Computed values

Within PBEsol on HSE06 bands + spin-orbit coupling, holes in Ga2Te5 (I4/m) (remark: The mobility isn't shown to be converged with the carriers' mesh of wavevectors) is found to have a conductivity mass at 300 K (a) of 0.34 m_e and a conductivity mass at 300 K (c) of 1.9 m_e.
Within PBEsol on HSE06 bands, electrons in ilmenite-type zinc metatitanate (No. 148) (remark: At their thermal speed the carriers would travel less than 0.5 nm between collisions, so transport in bands, which the calculation assumes, doesn't hold) is found to have a conductivity mass at 300 K (a) of 2.6 m_e and a conductivity mass at 300 K (c) of 6.5 m_e.